Calculated properties

Q: What does PBE give for Co3 Ru2 Zn5 [P-6m2]?
A: The density of states within about 0.2 eV of the Fermi energy is 0.765 states/eV per atom, the spin polarisation in the vicinity of the Fermi level is -13.73 % and the maximum atom-resolved spin moment is 1.101 μ_B.

Task: estimate the PBE result for Y2Ag2MgSn [P3m1].
Answer: density of states within about 0.2 eV of the Fermi energy 0.858 states/eV per atom

Q: What does PBE give for O1 Ta6 [C2/m] (biaxial ε_∥ = -1%, (001) plane)?
A: The density of states within about 0.2 eV of the Fermi energy is 0.525 states/eV per atom.

Q: What does PBEsol give for Ag1 Cu1 In1 [I4mm] (+0.5% [001] uniaxial strain)?
A: The density of states within about 0.2 eV of the Fermi energy is 0.252 states/eV per atom, the ⟨v_F⟩ is 11.79 10⁵ m/s, the strain energy per atom is 0.104 meV/atom and the uniaxial stress (+ tensile, − compressive) is 0.304 GPa.

Task: estimate the PBE result for SrZrNi2Sb2 [R3m].
Answer: density of states within about 0.2 eV of the Fermi energy 0.227 states/eV per atom

Task: estimate the WC result for Fe1 O6 Sr2 Ti1 [Fm-3m] (+3% [110] uniaxial strain) (remark: doubtful).
Answer: density of states within about 0.2 eV of the Fermi energy 0.393 states/eV per atom, spin polarisation in the vicinity of the Fermi level -72.67 % and maximum atom-resolved spin moment 1.766 μ_B

Task: estimate the PBE result for LaZn2Si2 [Imm2] (on the lattice of SrZn2Si2).
Answer: density of states within about 0.2 eV of the Fermi energy 0.379 states/eV per atom

Task: estimate the RPBE result for Ge2 La1 Sn2 [P-3m1].
Answer: density of states within about 0.2 eV of the Fermi energy 0.567 states/eV per atom

Task: estimate the r²SCAN result for C3 Ge2 Si4 Ta1 [P3m1] (pressure: 2 GPa).
Answer: density of states within about 0.2 eV of the Fermi energy 0.270 states/eV per atom

Q: What does PBE give for Bi2 Cd1 O4 [I4/mmm] (pressure: 4 GPa)?
A: The density of states within about 0.2 eV of the Fermi energy is 0.067 states/eV per atom.

Q: What does PBEsol give for Al4 Tb1 [Imma] (-3% biaxial strain in (001), no Poisson relaxation)?
A: The density of states within about 0.2 eV of the Fermi energy is 1.547 states/eV per atom, the spin polarisation in the vicinity of the Fermi level is -85.01 %, the maximum atom-resolved spin moment is 5.911 μ_B, the strain energy per atom is 19.20 meV/atom and the average in-plane stress (σ_xx + σ_yy)/2 (tensile > 0) is -6.082 GPa.

Task: estimate the WC result for Co1 Fe1 Mn1 [I4mm].
Answer: density of states within about 0.2 eV of the Fermi energy 1.190 states/eV per atom, ⟨v_F⟩ 2.793 10⁵ m/s, spin polarisation in the vicinity of the Fermi level 30.74 % and maximum atom-resolved spin moment 2.249 μ_B